At the r2SCAN level, Sr2NiCuSn4 (Amm2) shows a mean interband ε2 from 800 to 2500 nm of 24. According to r2SCAN, MgRhP (magnesium rhodium phosphide) (P-62m) has a mean interband ε2 from 800 to 2500 nm of 13.